Simulation summary

With r2SCAN meta-GGA, we obtain for interstitial H in amorphous In-Ga-Zn oxide (In:Ga:Zn = 3:1:2) (168-atom sample no. 7) (remark: a learned potential made the glass; not checked against measurements) an all-O-site mean energy relative to the global minimum found, q = +1 of 0.81 eV and a σ(E) across all O sites at charge +1 of 0.31 eV.
Calculations on oxygen vacancy (V_O) in amorphous indium gallium oxide with In:Ga = 1:1 (180-atom model no. 6) with r2SCAN meta-GGA (remark: a learned potential made the glass; not checked against measurements) yield a site-averaged energy over all O sites above the lowest-energy form found, q = +2, locally relaxed of 1.67 eV and a std. dev. of the energy over all O sites, charge +2, locally relaxed structures of 0.72 eV.
With r2SCAN meta-GGA, we obtain for interstitial H in amorphous In-Ga-Zn oxide (In:Ga:Zn = 1:2:1) (171-atom sample no. 2) (remark: a learned potential made the glass; not checked against measurements) an all-O-site mean energy relative to the global minimum found, q = +1 of 0.99 eV and a σ(E) across all O sites at charge +1 of 0.38 eV.
With r2SCAN meta-GGA, we obtain for V_O in a-In-Ga-Zn-O (In:Ga:Zn = 1:3:2) (168-atom model no. 1) (remark: a learned potential made the glass; not checked against measurements) a site-averaged energy over all O sites above the lowest-energy form found, q = +2, locally relaxed of 1.65 eV and a std. dev. of the energy over all O sites, charge +2, locally relaxed structures of 0.69 eV.
Calculations on H interstitial in 2:3:1 (In:Ga:Zn) amorphous In-Ga-Zn oxide (174-atom model no. 1) with r2SCAN meta-GGA (remark: a learned potential made the glass; not checked against measurements) yield an all-O-site mean energy relative to the global minimum found, q = +1 of 0.87 eV and a σ(E) across all O sites at charge +1 of 0.42 eV.
With r2SCAN meta-GGA, we obtain for interstitial hydrogen in low-density amorphous InGaZnO4 (5.53 g/cm³) (168-atom model no. 8) (remark: a learned potential made the glass; not checked against measurements) an all-O-site mean energy relative to the global minimum found, q = +1 of 0.95 eV and a σ(E) across all O sites at charge +1 of 0.40 eV.
With r2SCAN meta-GGA, we obtain for V_O defect in amorphous In2O3 (180-atom model no. 4) (remark: a learned potential made the glass; not checked against measurements) a site-averaged energy over all O sites above the lowest-energy form found, q = +2, locally relaxed of 1.28 eV and a std. dev. of the energy over all O sites, charge +2, locally relaxed structures of 0.59 eV.
Calculations on V_O in a-In-Ga-Zn-O (In:Ga:Zn = 5:1:3) (168-atom model no. 3) with r2SCAN meta-GGA (remark: a learned potential made the glass; not checked against measurements) yield a site-averaged energy over all O sites above the lowest-energy form found, q = +2, locally relaxed of 1.69 eV and a std. dev. of the energy over all O sites, charge +2, locally relaxed structures of 0.70 eV.
With r2SCAN meta-GGA, we obtain for interstitial H in non-crystalline In-Zn oxide of metal ratio In:Zn = 1:3 (153-atom model no. 3) (remark: a learned potential made the glass; not checked against measurements) an all-O-site mean energy relative to the global minimum found, q = +1 of 1.24 eV and a σ(E) across all O sites at charge +1 of 0.40 eV.
With r2SCAN meta-GGA, we obtain for V_O in a-In-Ga-Zn-O (In:Ga:Zn = 3:1:1) (168-atom model no. 5) (remark: a learned potential made the glass; not checked against measurements) a site-averaged energy over all O sites above the lowest-energy form found, q = +2, locally relaxed of 1.21 eV and a std. dev. of the energy over all O sites, charge +2, locally relaxed structures of 0.60 eV.
Calculations on H interstitial in 1:3:6 (In:Ga:Zn) amorphous In-Ga-Zn oxide (154-atom model no. 1) with r2SCAN meta-GGA (remark: a learned potential made the glass; not checked against measurements) yield an all-O-site mean energy relative to the global minimum found, q = +1 of 0.82 eV and a σ(E) across all O sites at charge +1 of 0.38 eV.